Computed values

## intermediate of the gas-phase oxidative addition Ir(C2H4)Cp + CH4 → IrH(C2H4)(CH3)Cp, spin multiplicity 1, containing both the breaking and the forming bonds
ωB97X-D3(BJ) results
S − ΣS(free reactants) at 298 K, 1 bar: -134.0 J/(mol K)
sum of Hirshfeld atomic charges Σq over the fragment from reactant 1: -0.08 e

## reactant complex of the gas-phase ligand exchange WH2Cp2 + Al(N(CH3)2)3 → WH(N(CH3)2)Cp2 + AlH(N(CH3)2)2, singlet state
ωB97X-D3(BJ) results
S − ΣS(free reactants) at 298 K, 1 bar: -176.9 J/(mol K)
internuclear distance R(W–Al) of the additional bond between the two reactant fragments: 2.99 angstrom
Mayer bond order of the extra tungsten–aluminum bond connecting the two reactant fragments: 0.34
internuclear distance R(H–Al) of the additional bond between the two reactant fragments: 2.27 angstrom
Mayer bond order of the extra hydrogen–aluminum bond connecting the two reactant fragments: 0.23
sum of Hirshfeld atomic charges Σq over the fragment from reactant 1: 0.38 e

## pre-reaction complex of the gas-phase protolysis Ta(OH)2Cl3 + H2O → Ta(OH)3Cl2 + HCl, singlet state
ωB97X-D3(BJ) results
S − ΣS(free reactants) at 298 K, 1 bar: -137.5 J/(mol K)
sum of Hirshfeld atomic charges Σq over the fragment from reactant 1: -0.21 e

## product complex of the gas-phase protolysis Pt(CH2CHCH2)2 + CH3C(O)OH → Pt(CH2CHCH2)(CH3C(O)O) + CH3CHCH2, singlet state
ωB97X-D3(BJ) results
S − ΣS(free reactants) at 298 K, 1 bar: -152.2 J/(mol K)
sum of Hirshfeld atomic charges Σq over the fragment from reactant 1: 0.40 e

## reactant complex of the gas-phase oxidative addition NbHCp2 + HCl → NbH2Cp2Cl, triplet multiplicity
ωB97X-D3(BJ) results
S − ΣS(free reactants) at 298 K, 1 bar: -119.2 J/(mol K)
sum of Hirshfeld atomic charges Σq over the fragment from reactant 1: 0.12 e
fragment spin population of reactant 1: 1.96

## reactant complex of the gas-phase ligand exchange MoO2(acac)2 + BCl3 → MoO2(acac)Cl + BCl2OC(CH3)(CHC(CH3)(O)), singlet; acac: acetylacetonate
ωB97X-D3(BJ) (ωB97X-V for some structures) results
S − ΣS(free reactants) at 298 K, 1 bar: -187.7 J/(mol K)

## reactant complex of the gas-phase ligand exchange Ir(EtCp)(CO)2 + AlCl3 → IrCl(CO)2 + Al(EtCp)Cl2, singlet state
ωB97X-D3(BJ) results
S − ΣS(free reactants) at 298 K, 1 bar: -187.8 J/(mol K)
internuclear distance R(Ir–Al) of the additional bond between the two reactant fragments: 2.53 angstrom
Mayer bond order of the extra iridium–aluminum bond connecting the two reactant fragments: 0.57
sum of Hirshfeld atomic charges Σq over the fragment from reactant 1: 0.49 e

## exit-channel complex of the gas-phase Zn(C2H5)2 + Si2Cl6 → Zn(SiCl3)(C2H5) + SiCl3CH2CH3 silylation, singlet state
ωB97X-D3(BJ) results
S − ΣS(free reactants) at 298 K, 1 bar: -170.6 J/(mol K)
sum of Hirshfeld atomic charges Σq over the fragment from reactant 1: 0.10 e

## prereaction complex for the ligand exchange GeH3Cl(g) + AlH3(g) → GeH4(g) + AlH2Cl(g), singlet state
ωB97X-D3(BJ) results
S − ΣS(free reactants) at 298 K, 1 bar: -117.7 J/(mol K)
sum of Hirshfeld atomic charges Σq over the fragment from reactant 1: 0.26 e

## prereaction complex for the ligand exchange WH2(O)Cl2(g) + AlH3(g) → WH3(O)Cl(g) + AlH2Cl(g), singlet state
ωB97X-D3(BJ) results
S − ΣS(free reactants) at 298 K, 1 bar: -155.2 J/(mol K)
internuclear distance R(W–Al) of the additional bond between the two reactant fragments: 2.78 angstrom
Mayer bond order of the extra tungsten–aluminum bond connecting the two reactant fragments: 0.27
internuclear distance R(O–Al) of the additional bond between the two reactant fragments: 1.85 angstrom
Mayer bond order of the extra oxygen–aluminum bond connecting the two reactant fragments: 0.68
sum of Hirshfeld atomic charges Σq over the fragment from reactant 1: -0.07 e

## the reactant complex of the gas-phase protolysis WO2Cl2 + CH3CH2OH → WO2(CH3CH2O)Cl + HCl, singlet
ωB97X-D3(BJ) results
S − ΣS(free reactants) at 298 K, 1 bar: -167.7 J/(mol K)
sum of Hirshfeld atomic charges Σq over the fragment from reactant 1: -0.26 e

## post-reaction complex for the gas-phase ligand metathesis InCl3 + SiF4 → InCl2F + SiClF3, singlet state
ωB97X-D3(BJ) results
S − ΣS(free reactants) at 298 K, 1 bar: -126.5 J/(mol K)
internuclear distance R(In–F) of the additional bond between the two reactant fragments: 2.41 angstrom
Mayer bond order of the extra indium–fluorine bond connecting the two reactant fragments: 0.12
sum of Hirshfeld atomic charges Σq over the fragment from reactant 1: 0.20 e

## gas-phase adduct of CuI with CH3CH2I preceding oxidative addition to form Cu(C2H5)I2, singlet state
ωB97X-D3(BJ) results
S − ΣS(free reactants) at 298 K, 1 bar: -133.6 J/(mol K)
sum of Hirshfeld atomic charges Σq over the fragment from reactant 1: -0.25 e

## the reactant complex of the gas-phase abstraction Al(CH3CH(CH3)O)(CH3)2 + H → Al(CH3CH(CH2)O)(CH3)2 + H2, doublet
ωB97X-D3(BJ) results
S − ΣS(free reactants) at 298 K, 1 bar: -94.2 J/(mol K)
internuclear distance R(Al–H) of the additional bond between the two reactant fragments: 1.60 angstrom
Mayer bond order of the extra aluminum–hydrogen bond connecting the two reactant fragments: 0.95
sum of Hirshfeld atomic charges Σq over the fragment from reactant 1: 0.18 e
fragment spin population of reactant 1: 0.97

## pre-reaction complex of the gas-phase protolysis Mo(OH)3Cl + H2O → Mo(OH)4 + HCl, triplet multiplicity
ωB97X-D3(BJ) results
S − ΣS(free reactants) at 298 K, 1 bar: -127.5 J/(mol K)
sum of Hirshfeld atomic charges Σq over the fragment from reactant 1: -0.20 e
fragment spin population of reactant 1: 1.96

## prereaction complex for the ligand exchange Nb(CH3)F4(g) + Al(CH3)3(g) → Nb(CH3)2F3(g) + Al(CH3)2F(g), singlet state
ωB97X-D3(BJ) results
S − ΣS(free reactants) at 298 K, 1 bar: -162.9 J/(mol K)
sum of Hirshfeld atomic charges Σq over the fragment from reactant 1: 0.24 e